First-principles data

Crystal & System & Functional & Electron work function [eV] \\
\hline
N1 Sc2 Sn1 & (11$\bar{2}$0) surface slab, ca. 10 Å thick, in the ordered crystal's own setting, outermost Sc sites occupied by Al & WC & 4.18 \\